Crystal, Symmetry, System, Method, Result
Zr7TaHg8, C2/m, far pair, HSE06, density of states within about 0.4 eV of the Fermi level 0.714 states/eV per atom
Chevrel-phase KMo6S8, -, "neutral O(i), 30-atom supercell", HSE06, density of states within about 0.4 eV of the Fermi level 0.260 states/eV per atom
WAl5, P6_322, -, PBEsol, density of states within about 0.4 eV of the Fermi level 0.193 states/eV per atom
HfCoIn5, P4/mmm, "neutral Co(In) (12-fold site), 28-atom supercell", HSE06, density of states within about 0.4 eV of the Fermi level 0.322 states/eV per atom; spin polarisation near the Fermi level -1.70 %; net spin moment of the cell 5.749 μB; largest spin moment on one atom 1.966 μB
Ca4MgAg3, P4/mmm, "neutral Ag(Mg), 32-atom supercell", PBEsol, density of states within about 0.4 eV of the Fermi level 0.712 states/eV per atom
Mo2GaC MAX phase, P6_3/mmc, "F(C), site fraction 1/8", BEEF-vdW, density of states within about 0.4 eV of the Fermi level 0.610 states/eV per atom
Ca2Mg10AlGa3, C2, -, HSE03, density of states within about 0.4 eV of the Fermi level 0.338 states/eV per atom
RhCoZnGa, F-43m, "neutral Rh-on-Co antisite, 32-atom cell", SOGGA11, density of states within about 0.4 eV of the Fermi level 0.682 states/eV per atom
MgGa12, Im-3, -, WC, density of states within about 0.4 eV of the Fermi level 0.372 states/eV per atom
PtGaSi, P4/nmm, "neutral Pt(Si), 24-atom supercell", optB88-vdW, density of states within about 0.4 eV of the Fermi level 0.378 states/eV per atom
WNi12Zn3, P4/mmm, "Co substituting for Ni (site 4 of 5), 4.17% Co", r2SCAN, density of states within about 0.4 eV of the Fermi level 0.710 states/eV per atom; spin polarisation near the Fermi level -48.10 %; net spin moment of the cell 7.105 μB; largest spin moment on one atom 1.093 μB
Ni3Si, Pm-3m, "Cr(Ni), site fraction 1/24", HSE06, density of states within about 0.4 eV of the Fermi level 0.250 states/eV per atom; spin polarisation near the Fermi level 27.69 %; net spin moment of the cell 12.22 μB; largest spin moment on one atom 2.970 μB